Simulation summary

* doubly ordered perovskite NaLaMgWO6 (space group #4): r2SCAN+U ρ 6.44 g/cm3, ΔE vs. competing phases -27 meV atom⁻¹
* Cs5Pd7Sc5Te19 (space group #156): r2SCAN+rVV10 ρ 6.34 g/cm3, ΔE vs. competing phases 62 meV atom⁻¹, cohesive energy 3.81 eV/atom, density of states at the Fermi level 0.31 per eV per atom
* GdAg24InAl6F48 (space group #2): r2SCANh ρ 6.04 g/cm3, ΔE vs. competing phases 15 meV atom⁻¹
* Hg2Ta2O7 (space group #152): DFT-r2SCAN ρ 10.07 g/cm3, ΔE vs. competing phases 40 meV atom⁻¹, cohesive energy 5.45 eV/atom
* Re2O7 (space group P21/c): DFT-r2SCAN ρ 5.85 g/cm3, ΔE vs. competing phases 7 meV atom⁻¹, cohesive energy 5.52 eV/atom; vs measured: Re2O7 (P212121): density = 6.1 g/cm³ (298 K); Re2O7 (rhombic, P212121): cohesive energy = 5.2299 eV per atom (0 K)
* Nb14CoAl6C7 (space group #176): DFT-r2SCAN ρ 6.56 g/cm3, ΔE vs. competing phases 65 meV atom⁻¹, cohesive energy 6.60 eV/atom, density of states at the Fermi level 0.39 per eV per atom
* LiV4C4 (space group I4/mmm): DFT-r2SCAN ρ 4.84 g/cm3, ΔE vs. competing phases 69 meV atom⁻¹, cohesive energy 6.12 eV/atom, density of states at the Fermi level 0.42 per eV per atom
* reidite-type HfSiO4: DFT-r2SCAN ρ 7.71 g/cm3, cohesive energy 7.11 eV/atom; vs measured: density = 7.76 g/cm³ (scheelite type)
* ZrTi2N3 (space group #151): DFT-r2SCAN ρ 6.08 g/cm3, ΔE vs. competing phases 62 meV atom⁻¹, cohesive energy 6.79 eV/atom, density of states at the Fermi level 0.41 per eV per atom
* Na4Cu2SbP (space group Amm2): DFT-r2SCAN ρ 3.52 g/cm3, ΔE vs. competing phases 32 meV atom⁻¹, cohesive energy 2.67 eV/atom
* HgAl2S4 (space group #112): r2SCAN+rVV10 ρ 4.05 g/cm3, ΔE vs. competing phases 27 meV atom⁻¹, cohesive energy 3.89 eV/atom; vs measured: HgAl2S4 (tetragonal, chalcopyrite type, I-4): density = 4.11 g/cm³ (X-ray density)
* InNbMo2O6 (space group #2): DFT-r2SCAN ρ 5.47 g/cm3, ΔE vs. competing phases 203 meV atom⁻¹, cohesive energy 5.65 eV/atom, density of states at the Fermi level 0.21 per eV per atom
* Al2Ti3Se8Br2 (space group #166): r2SCAN+rVV10 ρ 3.80 g/cm3, ΔE vs. competing phases 132 meV atom⁻¹, cohesive energy 4.22 eV/atom
* Pb3Zr2TiO9 (space group #156): r2SCAN+rVV10 ρ 8.01 g/cm3, ΔE vs. competing phases 29 meV atom⁻¹, cohesive energy 6.13 eV/atom
* CuZn23Mo7TcN32 (space group #8), no spin: r2SCANh ρ 6.00 g/cm3
* Ti18Al5Sn7N9 (space group Cm): DFT-r2SCAN ρ 5.76 g/cm3, ΔE vs. competing phases 39 meV atom⁻¹, cohesive energy 5.42 eV/atom, density of states at the Fermi level 0.39 per eV per atom
* NaLiBi2O6 (space group #2): r2SCAN+rVV10 ρ 6.67 g/cm3, cohesive energy 3.82 eV/atom
* Ni2RhO6 (space group #136): DFT-r2SCAN ρ 6.26 g/cm3, ΔE vs. competing phases 67 meV atom⁻¹, cohesive energy 4.38 eV/atom, density of states at the Fermi level 0.23 per eV per atom
* CaHf4O9 (space group #2): DFT-r2SCAN ρ 8.94 g/cm3, ΔE vs. competing phases 31 meV atom⁻¹, cohesive energy 7.54 eV/atom
* Cs2GeTeSe2 (space group #12): r2SCAN+rVV10 ρ 4.42 g/cm3, ΔE vs. competing phases 13 meV atom⁻¹, cohesive energy 3.23 eV/atom
* NaV6O15 (space group #2): DFT-r2SCAN ρ 3.60 g/cm3, ΔE vs. competing phases 0 meV atom⁻¹, cohesive energy 5.78 eV/atom, density of states at the Fermi level 0.09 per eV per atom
* Hf2TiNb4C5 (space group #156): DFT-r2SCAN ρ 8.97 g/cm3, ΔE vs. competing phases 11 meV atom⁻¹, cohesive energy 7.58 eV/atom, density of states at the Fermi level 0.22 per eV per atom
* NaLiLa4Co2O12 (space group #148): DFT-r2SCAN ρ 6.39 g/cm3, ΔE vs. competing phases 26 meV atom⁻¹, cohesive energy 5.63 eV/atom
* LiMoO3 (space group #2): r2SCAN+rVV10 ρ 4.81 g/cm3, ΔE vs. competing phases 51 meV atom⁻¹, cohesive energy 5.46 eV/atom
* Pd2B (space group #60): DFT-r2SCAN ρ 9.74 g/cm3, ΔE vs. competing phases 9 meV atom⁻¹, cohesive energy 5.06 eV/atom, density of states at the Fermi level 0.26 per eV per atom; vs measured: Pd2B (anti-CaCl2 type, Pnnm): density = 9.93 g/cm³ (calculated from lattice constants, X-ray)
* Hf4SbN4Te (space group #164): DFT-r2SCAN ρ 10.34 g/cm3, ΔE vs. competing phases 42 meV atom⁻¹, cohesive energy 6.49 eV/atom, density of states at the Fermi level 0.15 per eV per atom
* CdSb2O6 (space group #62): r2SCAN+rVV10 ρ 6.95 g/cm3, ΔE vs. competing phases 10 meV atom⁻¹, cohesive energy 4.27 eV/atom
* NiIn14Ge6S28 (space group #2): r2SCANh ρ 4.50 g/cm3, ΔE vs. competing phases 88 meV atom⁻¹
* Sc2Mg7Sn (space group #123): DFT-r2SCAN ρ 2.77 g/cm3, ΔE vs. competing phases 63 meV atom⁻¹, cohesive energy 2.47 eV/atom, density of states at the Fermi level 0.54 per eV per atom
* Na2Ba2O3 (space group #194): r2SCAN+rVV10 ρ 4.91 g/cm3, cohesive energy 4.35 eV/atom
* Hf5Tl2B8 (space group #187): DFT-r2SCAN ρ 12.06 g/cm3, ΔE vs. competing phases 21 meV atom⁻¹, cohesive energy 6.54 eV/atom, density of states at the Fermi level 0.18 per eV per atom
* CaCoSi2 (space group #63): DFT-r2SCAN ρ 3.89 g/cm3, ΔE vs. competing phases 58 meV atom⁻¹, cohesive energy 4.52 eV/atom, density of states at the Fermi level 0.34 per eV per atom